DFT results

colquiriite-type LiSrCrF6 (double counting: following, kelvin: 600) was studied in PBEsol+DMFT at 600 K, where its mean lasting moment of the Cr atoms by DMFT equals 2.9 μB.
CsCrCl3 (C2/c) was studied in PBEsol+DMFT at 600 K, where its mean lasting moment of the Cr atoms by DMFT equals 3.9 μB.
Within PBEsol+DMFT at 600 K, cryolite-type Na3CrF6 (double counting: following, kelvin: 600) is found to have a mean lasting moment of the Cr atoms by DMFT of 2.9 μB.